Simulation summary

Pb$_{5}$STe$_{2}$Se$_{2}$ [Imm2], uniaxial strain ∥ [010]: +1%
functional: PET-OMAD-S (machine-learned potential)
elastic strain energy: 1.052 meV per atom
σ$_{uniaxial}$ (tensile > 0): 1.105 GPa

HfZr3O8 [I-42m], +1.5% biaxial strain in the (100) plane
functional: PET-OMat-S (machine-learned potential)
elastic strain energy: 5.594 meV per atom
average in-plane stress (tensile positive): 4.974 GPa

TaAu$_{5}$ [P4/mmm], +1.5% strain along the [100] axis, no transverse cell relaxation
functional: PET-OMat-S (machine-learned potential)
elastic strain energy: 2.227 meV per atom
σ$_{uniaxial}$ (tensile > 0): 2.526 GPa

Ag$_{2}$Cd$_{2}$InGa [Pm], (001) biaxial strain, ε = +2.4%
functional: PET-OMAD-S (machine-learned potential)
elastic strain energy: 4.785 meV per atom
average in-plane stress (tensile positive): 1.578 GPa

RuAsSe [P21], +1% biaxial strain in the (001) plane
functional: r2SCAN-L
elastic strain energy: 3.222 meV per atom
average in-plane stress (tensile positive): 3.017 GPa

Cs$_{2}$NiBrCl$_{5}$ [I4mm], (001) biaxial strain, ε = +1.2%
functional: PET-OMat-S (machine-learned potential)
elastic strain energy: 0.467 meV per atom
average in-plane stress (tensile positive): 0.193 GPa

TiIrSi [Pnma], uniaxial strain ∥ [001]: -1%
functional: PET-OMAD-S (machine-learned potential)
elastic strain energy: 1.221 meV per atom
σ$_{uniaxial}$ (tensile > 0): -2.663 GPa

MgAl$_{2}$O$_{4}$ [R3m], uniaxial strain ∥ [11$\bar{2}$0]: -1.2%
functional: rigid-ion Morse (force field)
elastic strain energy: 0.996 meV per atom
σ$_{uniaxial}$ (tensile > 0): -2.872 GPa

Y$_{2}$TaNbSn$_{2}$ [P$\bar{4}$m2], [110], [001] shear strain component = +4.5%
functional: PET-MAD-S 1.6 (machine-learned potential)
elastic strain energy: 6.435 meV per atom
shear component of the stress tensor: 1.940 GPa

Ba$_{2}$CoZnO$_{2}$S$_{2}$ [P3m1], (0001) biaxial strain, ε = +3.6%
functional: MACE-MPA-0 (machine-learned potential)
elastic strain energy: 16.45 meV per atom
average in-plane stress (tensile positive): 3.166 GPa

SrHOF [P63mc], +3% shear strain between [1-100] and [11-20]
functional: DFT-r2SCAN
elastic strain energy: 0.757 meV per atom
shear component of the stress tensor: 0.601 GPa

BiSbO$_{2}$Se [Cmmm], -2.25% equibiaxial strain in (001), other strain components zero
functional: DFT-PBEsol
elastic strain energy: 12.89 meV per atom
average in-plane stress (tensile positive): -5.456 GPa